Simulation summary

[r2SCAN] MnCo3B2 (space group Fmm2) (remark: doubtful: the cell and its end members may not have kept one structure): E_mix (ref. Mn2B and Co2B, both I4/mcm) = -95.61 meV per atom
[r2SCAN+rVV10] B1 Co1 Mn1 (space group Ima2) (remark: doubtful: the cell and its end members may not have kept one structure): E_mix (ref. Mn2B and Co2B, both I4/mcm) = -128.0 meV per atom